LDA gives W3Hf3Ge2Si in P-62m, #189 (remark: doubtful: it includes the strain energy of another functional's geometry) an E_form of -0.48 eV per atom.
r²SCAN predicts that TaVTi4Ga2 in I4/mmm (-1% biaxial strain in the (001) plane) has a lowest zone-center optical phonon frequency (negative if imaginary) of 91.50 1/cm.
r²SCAN predicts that SnZr2 in I4/mcm, #140 has a mean atomic volume of 22.9 Å^3/atom.
GGA-PBEsol predicts that CuSr2 in I4/mmm, #139 (on the lattice of Sr2Au) has a Drude plasma energy ħω_p averaged over directions of 4.001 eV, an ab-plane unscreened plasma frequency of 3.884 eV, an unscreened plasma frequency along c of 4.225 eV, an orientationally averaged ρλ figure of merit of 15.52 10⁻¹⁶ Ω m², an in-plane ρλ product of 15.39 10⁻¹⁶ Ω m² and a c-axis resistivity–mean free path product of 15.77 10⁻¹⁶ Ω m².
HSE predicts that Lu3LaS8 in P1, #1 has a me* of 0.44 m₀.
r²SCAN gives Mg4SSe2Te in P-4m2, #115 a K0 of 49 GPa.
SevenNet-0 (machine-learned potential) gives Th2N2ClF in R3m a mean atomic volume of 19.2 Å^3/atom.
GGA-PBEsol predicts that Mg4InSn in P4/mmm has a lowest zone-center optical phonon frequency (negative if imaginary) of 72.00 1/cm.
GGA-PBEsol predicts that Ga2InSbN4 in R3m, #160 has a lowest zone-center optical phonon frequency (negative if imaginary) of -33.44 1/cm.
r²SCAN predicts that HfCdMg5O8 in Immm, #71 has a me* of 0.35 m₀.
rVV10 predicts that TiHfSSe3 in P3m1, #156 (at 1.5 GPa) (remark: without LO-TO splitting) has a highest Γ-point phonon frequency of 311 1/cm.
PET-OMat-S (machine-learned potential) predicts that Co3TaTi4 in P4/mmm, #123 has a c44 of 67.61 GPa, a Poisson's ratio from the Hill-averaged bulk and shear moduli of 0.347, a longitudinal sound speed in the polycrystalline material of 5.327 km/s, a transverse elastic wave velocity in the polycrystal of 2.578 km/s and a θD from elastic constants of 355.3 K.
GGA-PBEsol gives AlGaZn3S6 in R3m, #160 (remark: without LO-TO splitting) a highest Γ-point phonon frequency of 429 1/cm.
GGA-PBEsol predicts that Rh2MgB2 in I4/mmm, #139 (remark: without LO-TO splitting) has a highest Γ-point phonon frequency of 627 1/cm.
HSE06+D3(BJ) gives LaIBr2 in Cmc21, #36 (+2% uniaxial strain along [100], other dimensions held) a calculated band gap of 3.53 eV.
LAK gives TiAl3-type Pd3In in I4/mmm a density of electronic states g(E) within roughly 0.2 eV on either side of the Fermi level of 0.339 states/eV per atom and an average electron speed at the Fermi level of 7.746 10⁵ m/s.
PBEsol+D3(BJ) predicts that beta-copper monoiodide in P-3m1, #164 has a lowest zone-center optical phonon frequency (negative if imaginary) of 46.89 1/cm.
r²SCAN gives Mn2EuP2 in P-3m1, #164 (on the lattice of EuMn2As2) (remark: doubtful) a lowest zone-center optical phonon frequency (negative if imaginary) of 89.47 1/cm.
GW (G0W0@HSE06) predicts that PdPbF6 in R-3 (-1% biaxial strain in the (0001) plane) has a calculated smallest direct gap of 5.643 eV.
HSE gives GdNbO4 in I41/amd an E_form of -3.16 eV per atom.
PET-OMAD-S+D3(BJ) (machine-learned potential) gives 1T-hafnium(IV) selenide in P-3m1, #164 (-1.6% uniaxial strain along [11-20]) an E(ε) − E(0) of 1.818 meV atom⁻¹ and a σ_uniaxial (tensile > 0) of -1.628 GPa.
GGA-PBEsol predicts that CdBaTe2 in I-4m2, #119 (on the lattice of BaCuTe2) has a density of electronic states g(E) within roughly 0.2 eV on either side of the Fermi level of 0.173 states/eV per atom, an average electron speed at the Fermi level of 5.353 10⁵ m/s, a Drude plasma energy ħω_p averaged over directions of 2.268 eV, an ab-plane unscreened plasma frequency of 2.072 eV, an unscreened plasma frequency along c of 2.615 eV and an orientationally averaged ρλ figure of merit of 55.01 10⁻¹⁶ Ω m².
HSE06+BSE gives TiZrHfBa3O9 in P3m1, #156 an Eb (lowest direct exciton) of 0.804 eV, an excitation energy of the lowest-lying bright excitonic state of 3.850 eV and a real part of the complex refractive index at 589 nm with excitonic effects of 2.230.
SevenNet-0+D3(BJ) (machine-learned potential) gives LaLuO3 in P63/mmc a lowest zone-center optical phonon frequency (negative if imaginary) of 55.95 1/cm.